DFT results

amorphous form of InGaZnO4, In atom (with a share of the trapped electrons; neighbours O at 2.16, 2.35, 2.35 and 2.64 Å; nearest metal Ga at 3.28 Å; 3.98 Å from the defect) at interstitial H (charge -1; as a hydroxyl; nearest metals In at 2.4 Å, Zn at 2.5 Å, Ga at 2.6 Å, Zn at 2.9 Å and In at 3.0 Å) | HSE06 on r²SCAN geometries (remark: such values missed their lab check, which had only other elements; a learned potential made the glass; the structure isn't a minimum in HSE06; it may ionize in a larger cell; metals trap two of the electrons, and in HSE06 such forms are almost never as stable as charge +1) | quadrupole coupling C_Q of ¹¹⁵In: -201 MHz | field-gradient asymmetry η: 0.52